DFT results

formula	space group	case	functional	remark	result
wurtzite AlN with Sc on 50% of the cation sites	-	stress-free, one quasi-random Al24Sc24N48 cell	r2SCAN+rVV10	-	a-axis length 3.385 Å; lattice parameter c 4.816 Å
OH/NH-terminated β-Si$_{3}$N$_{4}$(0001) (6.0 OH/nm², 6.0 NH/nm²)	-	etch step (*N)2(*NH)SiF + HCl(g) → (*N)(*NH)SiClF + *NH (HCl breaking the Si-N back bond (to *N)), simulation cell of 1.50 nm²	HSE06-D3(BJ)//r2SCAN+rVV10	not checked against measurements; the surface is metastable, as it has a lower form	pre-reaction adsorption energy (negative = favorable) -0.30 eV; ΔE$_{rxn}$ from isolated reactants to product 1.16 eV; reaction energy from separated reactants to product at the most favorable site found 0.58 eV
initially bare monoclinic ZrO2(-111), after replacing 1.5 O per nm² by 2 Cl each	-	1.33 nm² cell	HSE06//r2SCAN+rVV10	-	vacuum level offset between the modified and unmodified surfaces (modified minus unmodified), referenced to the bulk-like region of the slab 0.68 eV
W at the Σ5 (210)[001] symmetric tilt boundary in body-centred cubic Mo	-	solute concentration per unit boundary area: 1.13 nm⁻²	PBEsol	the same calculation in r2SCAN missed its lab check; the solute's site lies off the boundary plane	energy change on moving the solute from its most stable bulk Mo site to the most stable segregation site (negative if bound) -0.01 eV
Si(100)-(2×1):I with one I on each dimer atom	-	etch step (*Si)2(*SiI)SiI + I2(g) → (*Si)2SiI2 + *SiI2 (I2 breaking the Si-Si dimer bond), surface area of 1.18 nm² per cell	transition-state theory on HSE06-D3(BJ)//r2SCAN+rVV10	r2SCAN+rVV10 missed its lab check on barriers; a lower path may exist; includes the strain of a crowded layer	log10 of the pseudo-first-order rate constant in s⁻¹ per free site, from the gas at 1 Torr and 25 °C -40.5; log10 of the pseudo-first-order rate constant in s⁻¹ per free site, from the gas at 1 Torr and 250 °C -22.3; log10 of the pseudo-first-order rate constant in s⁻¹ per free site, from the gas at 1 Torr and 600 °C -12.4; common logarithm of the elementary-step rate constant in s⁻¹ at 25 °C, referenced to the adsorbed state -36.7; common logarithm of the elementary-step rate constant in s⁻¹ at 250 °C, referenced to the adsorbed state -15.5; common logarithm of the elementary-step rate constant in s⁻¹ at 600 °C, referenced to the adsorbed state -4.3
(411) twin boundary of C11b-structured MoSi$_{2}$	-	-	LAK + Landauer transport	the same calculation in r2SCAN missed its lab check on pure metals' clean boundaries; sensitive to the cell, as the crystal has few channels	Sharvin-corrected specific resistance 42.5 fΩ m²; average reflection probability R 81.5 %; Landauer conductance per unit area 0.01915 ×10¹⁵ S/m²
hydroxylated monoclinic HfO$_{2}$($\bar{1}$11) surface (2.3 terminal OH/nm², 2.3 bridging OH/nm²)	-	C atom (bonded to O and W; one of 5 alike) of intact adsorbed W(CO)6, surface concentration Γ = 0.76 nm⁻²	PBEsol ΔSCF on r2SCAN+rVV10 geometries	its lab check passed, but had no case like this; a bond of the surface opens	C 1s binding energy (referenced to the vacuum level of the adsorbate-free surface, calibrated to one measured line) 291.60 eV
low-density non-crystalline InGaZnO$_{4}$ (mass density 5.24 g/cm³)	-	In atom (bonded to 4 O and 1 H; to 5 O without the defect; 1.81 Å from the defect) at an O vacancy holding one H (charge -1; as H on metal; the missing O was bonded to 1 In and 2 Zn; nearest metals Zn at 1.9 Å, In at 2.4 Å, Zn at 2.8 Å, Ga at 3.2 Å and Ga at 3.4 Å)	r²SCAN	not checked against measurements; a learned potential made the glass; metals trap two of the electrons, and in HSE06 such forms are almost never as stable as charge +1; without the cell's charged background, about 0.2 eV higher per unit of positive charge; with the core hole its sign may differ	In 1s XPS binding energy shift (initial-state approximation) referenced to the mean of all In sites in the defect-free film 0.54 eV; change in the atom's initial-state In 1s binding energy on introducing the defect 0.41 eV
α-quartz SiO$_{2}$	No. 154	Hf$_{Si}$-H$_{i}$ associate, charge +1, C1 symmetry, atom: the defect's H, with 1 O as neighbours	r²SCAN	further local modes may be missing	Einstein frequency along the stiffest axis (all other atoms fixed) 3148 cm^-1; ν̃_E (intermediate-stiffness axis, all other atoms fixed) 1143 cm^-1; single-atom vibrational frequency in the softest direction with all other atoms frozen 644 cm^-1
(111) face of bare copper	-	ordered monolayer of the thiol C6H6S (R-SH → RS* + ½ H2, R = phenyl), 1-molecule cell, 3.64 molecules/nm²	rev-vdW-DF2	this kind of calculation missed its lab check; without the metal adatoms that real thiolates bind; such changes were mostly too negative	Φ$_{coated}$ − Φ$_{uncoated}$ -1.01 eV
clean (0001) surface of ruthenium	-	Ga atom (in ClGa; bonded to Cl, and to 3 Ru of the surface) of reacted GaCl3 (split into ClGa (on Ru) and 2 × Cl (on Ru)), surface concentration Γ = 0.99 nm⁻²	PBEsol ΔSCF on r2SCAN+rVV10 geometries	its lab check passed, but had no case like this; its calibration, in a metal, may not carry over; other products may be lower	binding energy of the Ga 2p3/2 photoemission line (zero at the Fermi level, calibrated using one measured line) 1116.38 eV
clean (100) surface of TiN	-	reaction [C4H9S]* + Mo(PhEt)2 → [C4H9S]Mo(PhEt)* + PhEt (Mo(PhEt)2 = bis(ethylbenzene)molybdenum) at a full inhibitor layer of butanethiol (bound by BuSH → C4H9S* + ½ H2; 5.6 per nm²), A = 1.78 nm² per cell	r2SCAN+rVV10	not checked against measurements; a structure isn't fully relaxed; from a constrained structure, not a true saddle; its electronic state is in doubt; the reference layer relaxed to a lower form	E$_{TS}$ relative to the separated reactants 5.43 eV
cubic Y$_{2}$O$_{3}$	-	V$_{Y}$, charge +2, spin 3/2, on the Y site with 6 O at a mean 2.28 Å, about C2 symmetry, nucleus: O with 4 Y at 2.28 to 2.31 Å, 6.05 Å from the atom with the most spin, mean of 2 alike	PBEsol on HSE06 geometries	the state is in doubt; the ground state is unsure	isotropic ¹⁷O hyperfine constant A$_{iso}$ -0.84 MHz; b(¹⁷O) in A∥ = a + 2b -1.75 MHz; quadrupolar coupling constant χ of oxygen-17 1.10 MHz; Voronoi spin population of the atom 0.033 electrons
aqueous [Ge(HPO$_{4}$)(OH)$_{3}$]⁻ ion	-	tetrahedral, singlet, ligand bound by 1 phosphoryl O, protonated at phosphoryl O; ligand, in any protonation state: phosphate	ωB97M-V/SMD//B3LYP-D4 with no outer waters	-	Wiberg bond order from Ge to the ligand's phosphoryl O 0.70; smallest Wiberg bond order among the Ge–OH bonds 0.78; largest Ge–hydroxide Wiberg bond order 0.81
beta-Ga2O3	C2/m	N on O's site next to Si on Ga's site, charge 0, on the O site with 4 Ga at 1.87 to 2.07 Å and the Ga site with 4 O at 1.84 to 1.87 Å, atom: O with 1 Si at 1.67 Å and 2 Ga at 2.04 Å, 1.7 Å from the defect	PBEsol ΔSCF on r2SCAN geometries	such values missed their lab check	O 1s XPS chemical shift vs. the equivalent site in the defect-free crystal 0.51 eV; O 1s core-level binding energy shift relative to the average over O sites in the perfect crystal 0.29 eV
crystalline NiCl$_{2}$	R-3m	etch reaction NiCl2(s) + 2 Hdmae(g) → Ni(dmae)2(g) + 2 HCl(g) (dmae = 2-dimethylaminoethoxide)	r2SCAN+rVV10	another spin state is close in energy	ΔE$_{overall}$ per atom removed 2.20 eV
indium gallium oxide (amorphous, 1 In per 1 Ga)	-	In atom (bonded to 6 O; 3.47 Å from the defect) at interstitial H (charge -1; as H on metal; nearest metals In at 1.8 Å, Ga at 2.3 Å, Ga at 2.9 Å, In at 3.0 Å and Ga at 3.2 Å)	r²SCAN	such values missed their lab check, which had only other elements; a learned potential made the glass; usually not the lowest form at this charge	C_Q (e²qQ/h) of ¹¹⁵In -196 MHz; EFG asymmetry parameter η 0.31
nitrided SiO$_{2}$/Si(001)	-	model's 79 O atoms bonded to two Si in the amorphous SiO2 in a stack	PBEsol on HSE06 geometries	atoms' shifts narrowly missed their lab check; one small model of the interface	average O 1s binding-energy shift in the initial-state approximation, referenced to the mean of the oxygen atoms inside the amorphous SiO$_{2}$ 0.02 eV; minimum O 1s binding-energy shift in the initial-state approximation, referenced to the mean line inside the amorphous SiO$_{2}$ layer -0.31 eV; highest initial-state contribution to the oxygen 1s binding-energy shift relative to the mean line inside the a-SiO$_{2}$ 0.34 eV
gaseous MoCl4⁻	-	quartet, anion of: molybdenum tetrachloride	ωB97X-D3(BJ)	-	ZPE 0.111 eV; minimum harmonic frequency ω$_{min}$ 42 cm^-1; highest normal-mode frequency (harmonic) 388 cm^-1
one additional O atom incorporated in an amorphous Ru$_{37}$Ta$_{37}$N$_{26}$ matrix	-	in one cell, at the most stable site, with nearby atoms Ru 2.04, Ta 2.05, Ta 2.11, Ta 2.12 Å away, without zero-point energy	RPBE on rescaled r2SCAN geometries	not checked against measurements; a learned potential made the glass	dissolution energy per atom from gaseous triplet O$_{2}$ at the most stable site -2.68 eV
an adlayer of NH3 on Ir(111)	-	1.03 nm² cell	harmonic free energies on r2SCAN+rVV10//rev-vdW-DF2	rough, and ignores reactions	steady coverage at thermodynamic equilibrium under 10 Pa NH$_{3}$ at 200 °C 2.9 per nm²; steady coverage at thermodynamic equilibrium under 10 Pa NH$_{3}$ at 300 °C 1.0 per nm²; steady coverage at thermodynamic equilibrium under 10 Pa NH$_{3}$ at 400 °C 0.0 per nm²
bond-breaking step that turns adsorbed HfCl$_{3}$ into adsorbed HfCl$_{2}$ plus chlorine adatom on Hf/N-terminated HfN(100)	-	-	harmonic transition-state theory on optB88-vdW//rev-vdW-DF2	the same calculation in rev-vdW-DF2 missed its lab check on barriers; the program warned about an electronic state	log₁₀ of the forward rate constant k$_{f}$ (s⁻¹) at 200 °C 9.0; log₁₀ of the forward rate constant k$_{f}$ (s⁻¹) at 300 °C 9.6; log₁₀ of the forward rate constant k$_{f}$ (s⁻¹) at 400 °C 10.1; base-10 logarithm of the per-site reverse rate constant in s⁻¹ at 300 °C and unit coverages 7.7
Si0.5Ge0.5(100)-(2×1), with one Cl on each dimer atom	-	recoil ejection of Cl from the surface, kick 25° from the outward normal at a random open azimuth to the Cl atom, which has 1 Cl-Ge bond to the surface and is outermost, 1.22 nm² cell at 0 K, one trajectory after a recoil of 4.577 eV	r2SCAN molecular dynamics	-	potential energy gained by the system at time 12.35 fs 0.77 eV; potential energy gained by the system at time 27.36 fs 1.85 eV; potential energy gained by the system at time 45.75 fs 2.69 eV; potential energy gained by the system at time 72.04 fs 3.27 eV; potential energy gained by the system at time 102.73 fs 3.44 eV; potential energy gained by the system at time 142.47 fs 3.59 eV
aqueous C6H5O7³⁻	-	singlet, protonated at alcohol O; ligand, in any protonation state: citrate	B3LYP-D4/C-PCM with no outer waters	-	r(O–H) for the most positive H 0.980 Å; zero-point vibrational energy (ZPVE) 300.8 kJ/mol